We ran GGA-PBEsol on the band of the N-C stretch of CH2 bonded to C and N (mixed with the N-C stretch of CH3 bonded to N; the higher in wavenumber of 2 such; one mode per cell) at the reacting site before the step (O)2Hf(NEtMe)2* + H2O → (O)2Hf(NEtMe)(OH)* + HNEtMe (earlier: Hf(NEtMe)4 binds at O-H and loses NEtMe as HNEtMe, then the grafted group loses NEtMe as HNEtMe to another O-H) on amorphous SiO$_{2}$ with 4.1 OH/nm² (supercell cross-section 1.5 nm²) (remark: one small patch, and a learned potential made the glass) and found that its ⟨d⟩ of the stretching bonds is 1.460 Å.